DFT results

| crystal | symmetry | system | method | result |
|---|---|---|---|---|
| Ni7P4 | P-6m2, no. 187 | - | r2SCAN meta-GGA | worst-axis resistivity scaling figure of merit ρ0 × λ 17.3 ×10⁻¹⁶ Ω m² |
| Y4PtCu3 | Pmm2, no. 25 | - | r2SCAN meta-GGA | volume per atom 21.7 Å³/atom |
| Co4Ni3 | P6_3/m, no. 176 | - | r2SCAN meta-GGA | formation enthalpy 0.01 eV/atom |
| Sr3GeTe4 | Pmn21 | - | r²SCAN+rVV10 | C11 90.1 GPa; C12 8.8 GPa; C13 8.8 GPa; C22 80.7 GPa; C23 8.9 GPa; C33 80.6 GPa |
| ZrRhAl | Pnma, no. 62 | - | r2SCAN meta-GGA | ε2 at 0.5 eV excluding the intraband (Drude) term 42; ε2 at 0.75 eV excluding the intraband (Drude) term 45; ε2 at 1 eV excluding the intraband (Drude) term 45; ε2 at 1.25 eV excluding the intraband (Drude) term 33; ε2 at 1.5 eV excluding the intraband (Drude) term 27; ε2 at 2 eV excluding the intraband (Drude) term 22 |
| Sr2GdCu2NbO8 | I4/mcm, no. 140 | - | r2SCAN meta-GGA | magnetic moment 0.00 μ_B/atom |
| FeRuIr3 | C2/m | - | r2SCAN meta-GGA | volume per atom 13.7 Å³/atom |
| Mg2Hg2RuO6 | C2/m, no. 12 | Mössbauer hyperfine parameters of 99Ru | r2SCAN meta-GGA | δIS (Ru, rel. to Ru metal) -0.28 mm/s; signed quadrupole coupling constant (QCC) of Ru -0.24 mm/s; principal component of the electric field gradient at the ruthenium site -3.09 ×10²¹ V/m²; ηQ(Ru) 0.32 |
| La2Rh2AsPO2 | P4mm, no. 99 | - | r2SCAN meta-GGA | ε2 at 3 eV excluding the intraband (Drude) term 10; ε2 at 5 eV excluding the intraband (Drude) term 5.8 |
| Mg3AgZn2 | P4/mmm, no. 123 | - | r2SCAN meta-GGA | density of states at the Fermi energy 0.27 per eV per atom |
| Li3Mg5PbBi3 | R3m, no. 160 | - | r²SCAN+rVV10 | average QTAIM atomic volume of Li 4.2 Å3; average QTAIM atomic volume of Mg 8.5 Å3; average QTAIM atomic volume of Pb 62.9 Å3; average QTAIM atomic volume of Bi 64.1 Å3 |
| Tl3Pb2BiSe6 | C2/m, no. 12 | - | r²SCAN+rVV10 | formation enthalpy -0.48 eV/atom |